DFT results

According to r2SCAN on HSE06 geometries, Ta on Ga's site in wurtzite GaN [P63mc] (charge +1, spin 1/2, about Cs symmetry, nucleus: Ga with 4 N at 1.92 to 1.96 Å, 3.27 Å from the atom with the most spin, mean of 2 alike) has a ⁶⁹Ga quadrupolar coupling constant CQ of 11.5 MHz and a spin density integrated over the atom's Voronoi cell of 0.016 electrons.